First-principles data

r²SCAN+U gives MgMnTi(PO4)3 (space group Cc) an elastic shear modulus of 47.5 GPa, an E-modulus of 127 GPa, a Poisson coefficient of 0.34, a density of 3.17 g/cm3, a bulk modulus under hydrostatic loading of 131 GPa and a universal anisotropy factor AU of 0.86.

DFT-r2SCAN gives Sr3AgZn (space group P21/m) an elastic shear modulus of 9.1 GPa, an E-modulus of 24.2 GPa, a Poisson coefficient of 0.32, a density of 4.08 g/cm3, a bulk modulus under hydrostatic loading of 22.0 GPa and a universal anisotropy factor AU of 0.80.

DFT-r2SCAN predicts that MgCo6AsP3 (space group P-6m2) has an elastic shear modulus of 91.2 GPa, an E-modulus of 237 GPa, a Poisson coefficient of 0.30, a density of 7.10 g/cm3, a bulk modulus under hydrostatic loading of 196 GPa and a universal anisotropy factor AU of 0.12.

DFT-r2SCAN gives BiO5SiY (space group Pbca) an elastic shear modulus of 62.7 GPa, an E-modulus of 160 GPa, a Poisson coefficient of 0.28, a density of 6.31 g/cm3, a bulk modulus under hydrostatic loading of 119 GPa and a universal anisotropy factor AU of 0.22.